## (121) orthorhombic Hf3Cu4Si4 surface (Immm, No. 71)
RPBE results
remark: on (121), next to Cu, Hf and Si
energy of H2's fragments side by side in RPBE: -0.37 eV

## (001) tetragonal ScVGe surface (I4/mmm, No. 139)
RPBE results
remark: on (001), next to Sc
energy of H2's fragments side by side in RPBE: 0.04 eV

## (112) orthorhombic MoMn2B4 surface (Immm, No. 71)
RPBE results
remark: on (112), next to B, Mn and Mo
energy of H2's fragments side by side in RPBE: -0.14 eV

## (101) tetragonal SrPdBi2 surface (P4/nmm, No. 129)
RPBE results
remark: on (101), next to Pd and Sr
energy of H2's fragments side by side in RPBE: 0.42 eV

## (510) monoclinic Ti3Ni7 surface (C2/m, No. 12)
RPBE results
remark: on (510), next to Ni and Ti
energy of H2's fragments side by side in RPBE: -1.10 eV

## MnCu4In (P63mc), (10-10) surface
RPBE results
remark: on (10−10), next to Cu and Mn
energy of H2's fragments side by side in RPBE: -0.33 eV

## (001) orthorhombic Ca3Pd2AsP2 surface (Cmcm, No. 63)
RPBE results
remark: on the CaPd side of (001), next to Ca and Pd
energy of H2's fragments side by side in RPBE: -0.23 eV

## (110) chalcopyrite GaAlN2 surface
RPBE results
remark: on (110), next to Al and N
energy of H2's fragments side by side in RPBE: -1.10 eV